DFT results

MgCeNi2P2 (space group P-3m1)
functional: PET-OMat-S (machine-learned potential)
enthalpy of formation: -0.92 eV/atom

In5Br4I (space group C2/m)
functional: r2SCAN
enthalpy of formation: -0.77 eV/atom

Pb3GeSe4 (space group I4/mmm)
functional: LAK
enthalpy of formation: -0.50 eV/atom

monoclinic I8 Pd4 Se1 Te3 (space group Cm)
functional: rev-vdW-DF2
enthalpy of formation: -0.45 eV/atom

CdBr3 (space group C2)
functional: PBEsol
enthalpy of formation: -0.76 eV/atom

monoclinic Se2 Te1 Zn1 (space group C2/m)
functional: vdW-DF3-opt2
enthalpy of formation: -0.20 eV/atom

Hf2Ir2Co2InAl (space group P-4m2)
functional: LDA
remark: doubtful: it includes the strain energy of another functional's geometry
enthalpy of formation: -0.66 eV/atom

hexagonal Al6 Ga2 Ru1 (space group P-62m)
functional: HSE06
enthalpy of formation: -0.27 eV/atom

C5H5I3GaN (space group P21/c)
functional: r2SCAN+D3(BJ)
enthalpy of formation: -0.31 eV/atom

Mn3Co (space group Immm)
functional: r2SCAN
enthalpy of formation: 0.04 eV/atom

rhombohedral Ir1 O6 Sc3 (space group R-3)
functional: LAK
remark: doubtful: it includes the strain energy of another functional's geometry
enthalpy of formation: -3.11 eV/atom

orthorhombic Al1 Ga3 In2 Zn2 (space group Immm)
functional: LAK
remark: doubtful: it includes the strain energy of another functional's geometry
enthalpy of formation: 0.20 eV/atom

SnPb2STe2 (space group Imm2)
functional: PET-MAD-S 1.6 (machine-learned potential)
enthalpy of formation: -0.46 eV/atom

Pd2Te (space group P63/mmc)
functional: SevenNet-l3i5 (machine-learned potential)
enthalpy of formation: -0.22 eV/atom

monoclinic Hf1 Pt1 Te8 Zr2 (space group P2/m)
functional: r2SCAN+D3(BJ)
enthalpy of formation: -0.83 eV/atom

tetragonal C1 Fe2 Sc1 V1 (space group P4/mmm)
functional: RPA@PBEsol
remark: doubtful: it includes the strain energy of another functional's geometry
enthalpy of formation: -0.05 eV/atom

rhombohedral In4 S2 Se1 (space group R-3m)
functional: rVV10
enthalpy of formation: -0.47 eV/atom

monoclinic Al7 As3 P2 Sb2 (space group Cm)
functional: r2SCAN
enthalpy of formation: -0.52 eV/atom

hexagonal Sc1 Ta1 Zn4 (space group P6_3mc)
functional: r2SCAN-L
enthalpy of formation: -0.11 eV/atom

Mg6Pt8ZnCd (space group Cmmm)
functional: r2SCAN
enthalpy of formation: -0.82 eV/atom

orthorhombic Al2 N3 Ti1 (space group Cmmm)
functional: r2SCAN
enthalpy of formation: -1.47 eV/atom

MoRh8 (space group I4/mmm)
functional: PET-OMAD-S (machine-learned potential)
enthalpy of formation: -0.13 eV/atom

SrBi2S4 (space group R-3m)
functional: r2SCAN+rVV10
remark: doubtful: it includes the strain energy of another functional's geometry
enthalpy of formation: -1.03 eV/atom

cubic Laves phase UIr2
functional: HSE06
remark: doubtful: it includes the strain energy of another functional's geometry
enthalpy of formation: -0.81 eV/atom